a 6-atom Rh cluster on α-cristobalite SiO2(101) with 4.9 F per nm², lowest form found, unreacted with the surface by PBEsol (remark: the same calculation in r2SCAN+rVV10 missed its lab check) => energy per atom relative to the bulk metal 2.87 eV, mean adsorption energy per atom relative to free atoms (positive = exothermic) 3.81 eV